- Mn3P2 [Pnma, No. 62]: r2SCAN meta-GGA plasma frequency 1.57 eV, rms Fermi velocity 1.91 ×10⁵ m/s, resistivity times mean free path 41.3 ×10⁻¹⁶ Ω m², lowest plasma frequency 1.23 eV, highest plasma frequency 1.81 eV, resistivity times mean free path along best axis 35.0 ×10⁻¹⁶ Ω m²